Computed values

Formula	Case	Method	Remark	Trap energy ET − EV for the +1/0 transition, with respect to the Si0.5Ge0.5 valence band [eV]	Trap energy ET − EV for the -3/-4 transition, with respect to the Si0.5Ge0.5 valence band [eV]
a Ge vacancy near the interface of SiO2 on Si0.5Ge0.5(001) strained to Si	9.1 Å into the Si0.5Ge0.5 from interface 2, at a site bonded to 2 Ge + 2 Si	TASK	one site in one model; one charge is only metastable; the same calculation in HSE06 missed its lab check	-0.53	1.32